## 3C-SiC (space group F-43m), Fe on Si's site, 3C polytype, charge 0, spin 2, about C3v symmetry, nucleus: Si with 4 C at 1.88 to 1.90 Å, 3.09 Å from the atom with the most spin, mean of 3 alike
HSE06 hybrid DFT results
remark: may be spin-contaminated; the isotropic part lacks core polarization
isotropic ²⁹Si hyperfine coupling a: -8.88 MHz
axial ²⁹Si hyperfine coupling b (A∥ = a + 2b): -0.71 MHz

## diamond cubic silicon (space group Fd3̄m), substitutional Sn impurity neighboring a substitutional Au impurity, charge 0, spin 1/2, about Cs symmetry, nucleus: Si with 4 Si at 2.36 Å, 3.82 Å from the atom with the most spin, mean of 2 alike
HSE06 hybrid DFT results
remark: the isotropic part lacks core polarization
isotropic ²⁹Si hyperfine coupling a: -21.4 MHz
axial ²⁹Si hyperfine coupling b (A∥ = a + 2b): -4.26 MHz